Computed values

vdW-DF-cx run on D019 YAl₃ [P6₃/mmc] finished: volume = 19.4 Å³ per atom